Calculated properties

HISS gives a two-dimensional (2D) nanosheet of ordered PtS₀.₇₅Se₁.₂₅ [Cm] (1 layer) a theoretical smallest direct gap of 2.465 eV.
PBEsol predicts that a Zn substitutional on Si (site 3 of 3) in ordered PdGe₀.₂₅Si₀.₇₅ [Pm] (1 in 12) has a density of states within about 0.4 eV of the Fermi level of 0.256 states/eV per atom.